Calculated properties

When TiZr₃SSe₇ (space group P3m1) ((0001) in-plane biaxial strain of +1.2%) is calculated with vdW-DF3-opt2 (remark: doubtful: the gap is so narrow that the bands may be crossed or inverted), the theoretical direct gap Eg,dir is 0.220 eV.